Simulation summary

Zn2GeHfO6 (R3) by AM05 -> volume 11 A^3/atom
ZnNi3Gd3 (Cmcm, No. 63) by PBE+U -> length of lattice vector a 4.125 angstrom, b-axis lattice constant 10.00 angstrom, unit-cell edge length c 13.28 angstrom